We ran HSE06 on Y replacing Al in Ga₇AlAs₈ (space group F4̄3m, #216) (chemically ordered alloy) and found that its distance from the Y atom to its nearest neighbour, As (charge 0) is 2.70 Å and its displacement of the Y atom from the lattice site (charge 0) is 0.14 Å.